{"formula": "CsScTe2", "sg": "R-3m", "xc": "r2SCAN+rVV10", "formation energy [eV per atom]": -1.5}